{"formula": "Bi14MoO24", "sg": "P1", "case": "(1-11) surface, ending in BiO over Bi2O2 and, on the other side, ending in BiO over Bi2O3", "xc": "DFT (r2SCAN)", "average surface energy of the two slab faces [J/m^2]": 0.25, "azimuthally averaged mean surface stress (tensile > 0) [N/m]": 0.1}
{"formula": "yttrium silicide (YSi₃)", "sg": "I4/mmm", "case": "(001)-oriented surface, outermost layer 2 Y, subsurface Y and, on the other side, outermost layer Y, subsurface 4 Si", "xc": "DFT (r2SCAN)", "average surface energy of the two slab faces [J/m^2]": 1.18, "azimuthally averaged mean surface stress (tensile > 0) [N/m]": 2.0}
{"formula": "SrMg₄Ag₂ intermetallic", "sg": "P4₂/mnm", "case": "(100)-oriented surface, outermost layer Mg, subsurface Mg and Ag and, on the other side, outermost layer Sr, subsurface Mg", "xc": "DFT (r2SCAN)", "average surface energy of the two slab faces [J/m^2]": 0.81, "azimuthally averaged mean surface stress (tensile > 0) [N/m]": 0.3}
{"formula": "Ba7Al4Ge9", "sg": "Fmm2", "case": "(131) surface, ending in Ge over Ba, Ge and Ba and, on the other side, ending in Ba over BaAlGe", "xc": "DFT (r2SCAN)", "average surface energy of the two slab faces [J/m^2]": 0.64, "azimuthally averaged mean surface stress (tensile > 0) [N/m]": 0.6}
{"formula": "Mg₂Ni₃Rh intermetallic", "sg": "R3̄m", "case": "(0001)-oriented surface, outermost layer half a plane of Mg, subsurface Rh and, on the other side, outermost layer half a plane of Mg, subsurface 3 Ni", "xc": "DFT (r2SCAN)", "average surface energy of the two slab faces [J/m^2]": 1.83, "azimuthally averaged mean surface stress (tensile > 0) [N/m]": 1.4}
{"formula": "lanthanum gold silicide (LaAu₃Si)", "sg": "I4mm", "case": "(101)-oriented surface, outermost layer Au, subsurface Si and, on the other side, outermost layer Au, subsurface La", "xc": "DFT (r2SCAN)", "average surface energy of the two slab faces [J/m^2]": 1.05, "azimuthally averaged mean surface stress (tensile > 0) [N/m]": 0.4}
{"formula": "titanium niobium sulfide (TiNb₃S₆)", "sg": "P6₃22", "case": "(101̄1)-oriented surface, outermost layer S, subsurface S, Nb, S, S, Nb, S and Ti and, on the other side, outermost layer S, subsurface Nb, S, Nb, S, S, Nb, S and Ti", "xc": "DFT (r2SCAN)", "average surface energy of the two slab faces [J/m^2]": 1.48, "azimuthally averaged mean surface stress (tensile > 0) [N/m]": 1.2}
{"formula": "FeN", "sg": "F-43m", "case": "(111) surface, ending in Fe over N and, on the other side, ending in N over Fe", "xc": "DFT (r2SCAN)", "average surface energy of the two slab faces [J/m^2]": 1.68, "azimuthally averaged mean surface stress (tensile > 0) [N/m]": 1.1}